Q: What does PET-OMat-S (machine-learned potential) give for orthorhombic intermetallic GdFePt in Imma?
A: The formation energy is -0.63 eV/atom.